[harmonic transition-state theory on rev-vdW-DF2] *MoOCl4 + *SiH3 → *MoOCl3 + *SiH3Cl on Si-terminated tetragonal-phase MoSi2(112) (remark: this method missed its lab check on barriers; the surface itself rearranges; the path may rise further; only an estimate, as no saddle converged): log10(kf/s⁻¹) at 200 °C, per site at unit coverages = 6.2, log10(kf/s⁻¹) at 300 °C, per site at unit coverages = 7.1, log10(kf/s⁻¹) at 400 °C, per site at unit coverages = 7.7